| formula | symmetry | system | theory | result |
|---|---|---|---|---|
| In2SiO5 | Pnma | - | PBE | mass density 5.078 g/cm^3; mean distance to the closest neighbouring atom 1.802 Å; unit-cell edge length a 8.563 Å; unit-cell edge length b 6.533 Å; c lattice constant 7.896 Å; average distance from the In site to its first coordination shell 2.152 Å |
| Sc3LuLa4O12 | P-1 | [010]–[100] shear strain: +3% | PBE0 | calculated band-gap energy 6.62 eV |